First-principles data

formula & space group & system & theory & remark & computed band gap [eV] & expt. \\
\hline
BeCd3Te4 & I-42m & - & TPSSh & - & 1.9 & - \\
CdRuPdIn & F4̄3m & - & TASK & - & 0.0 & - \\
Ga2BiSbO8 & Cmmm & - & revPBE0 & - & 2.4 & - \\
TaTiVCu & Ama2 & - & HSE06 & - & 0.0 & - \\
MgZnO₂ & Cmmm & - & SCAN & - & 2.5 & Mg0.5Zn0.5O (alloy): band gap = 4.5 eV (film) \\
TiCd₂ & P4/nmm & using the TiAg₂ cell parameters & HISS & - & 0.0 & - \\
Pd₃MgIn₂ & P3̄m1 & - & HSEsol & - & 0.0 & - \\
MgLa₂Hg₃ & P4/mmm & - & HSE06 & doubtful: it relaxed to a cell whose proportions differ from the given one's by over 8% & 0.0 & - \\
ScPdCuGe₂ & I4̄m2 & -3.6% equibiaxial strain in (001) & HSE06 & - & 0.0 & - \\
CaTaN₂ & R3̄m & - & AM05 & - & 0.0 & - \\
Na₂SiSeO₆ & R3 & using the Na₂SiTeO₆ cell parameters & ωB97X & - & 9.1 & - \\
Ru₂RhNiAl₄ & Pmm2 & - & HISS & - & 0.0 & - \\